Simulation summary

We ran r2SCAN+rVV10 on Tl2InBr3 (Amm2) and found that its volume is 32.3 Å³ per atom.

When Rb2Mn3S4 (Ibam) is calculated with DFT (PBE), the volume is 26.6 Å³ per atom.

We ran DFT (PBE) on As2O3 (Pnn2) and found that its formation energy is -1.03 eV per atom. As measured, As2O3 (monoclinic, P21/c) has a formation enthalpy of -664 kJ/mol, or -1.38 eV/atom (298.15 K).

We ran DFT (r2SCAN) on LaOsAl2 (Cmcm) and found that its magnetic moment is 0.00 μB per atom.

We ran DFT (r2SCAN) on K2HgF2 (P4/nmm) and found that its magnetic moment is 0.00 μB per atom.

When CsZnAsSe4 (I222) is calculated with DFT (r2SCAN), the magnetic moment is 0.00 μB per atom.

We ran r2SCAN+rVV10 on Pb2CrI6 (P-1) and found that its magnetic moment is 0.00 μB per atom.

When β-Mo2N is calculated with DFT (r2SCAN), the density is 9.54 g/cm³, the cohesive energy is 5.67 eV/atom and the states at Fermi level is 0.67 per eV per atom. Experiment gives it a density of 9.3 g/cm³ (β, tetragonal).

When Sr3Co2Te2O12 (P1) is calculated with r2SCAN+rVV10, the largest atomic moment is 2.84 μB, the magnetisation is 0.00 T and the lead of parallel spins over the best other order is -80 meV per magnetic atom.

When LiMnCrF6 (C2/c) is calculated with DFT (PBE), the density is 2.86 g/cm³, the energy above competing phases is 30 meV/atom and the cohesive energy is 4.43 eV/atom. Experiment gives LiMnCrF6 (trigonal, P321) a density of 3.698 g/cm³ (X-ray density).

When MgAg2Sn (Fm-3m) is calculated with DFT (r2SCAN), the magnetic moment is 0.00 μB per atom.

We ran r2SCAN+rVV10 on KNaCaCl4 (Imma) and found that its magnetic moment is 0.00 μB per atom.

When MgBe2O3 (Cc) is calculated with hybrid DFT (HSE06), the formation energy is -2.71 eV per atom.

We ran DFT (r2SCAN) on Mn3BC (Cmcm) and found that its density is 6.51 g/cm³, its energy above competing phases is 69 meV/atom, its cohesive energy is 4.86 eV/atom and its states at Fermi level is 0.47 per eV per atom.

We ran DFT (r2SCAN) on Ta2NiB2H (P4/mbm) and found that its magnetic moment is 0.00 μB per atom.

We ran r2SCAN+U+rVV10 on Sr3Co2O5Br2 (Imm2) and found that its density is 5.27 g/cm³.

When RbSbS2 (P-1) is calculated with diffusion Monte Carlo on cohesion (with LDA's fixed nodes), the cohesive energy by diffusion Monte Carlo is 3.16 eV per atom.

We ran r2SCAN+rVV10 on Cs2CuF4 (Cmce) and found that its formation energy is -2.60 eV per atom.

When Pt4Sn (Cmmm) is calculated with DFT (PBE), the formation energy is -0.27 eV per atom.

When Ra3BiO3Br3 (R3m) is calculated with r2SCAN+rVV10, the density is 6.43 g/cm³, the energy above competing phases is 45 meV/atom and the cohesive energy is 4.42 eV/atom.

We ran HSE06 with spin-orbit coupling on Rb2Pb2O3 (R32) and found that its excess of the least direct gap over the band gap by HSE06 with spin-orbit coupling is 0.02 eV and its narrowing of HSE06's band gap by spin-orbit coupling is 0.48 eV.

When Na5Ag2Cl7 (I4/mmm) is calculated with r2SCAN+rVV10, the density is 3.22 g/cm³, the energy above competing phases is 4 meV/atom and the cohesive energy is 3.24 eV/atom.

When KYCo2O5 (P2/c) is calculated with r2SCAN+U, the formation energy is -2.05 eV per atom.

We ran DFT (r2SCAN) on Co3V2O9 (P-1) and found that its largest atomic moment is 2.28 μB, its magnetisation is 0.00 T and its lead of parallel spins over the best other order is -10 meV per magnetic atom.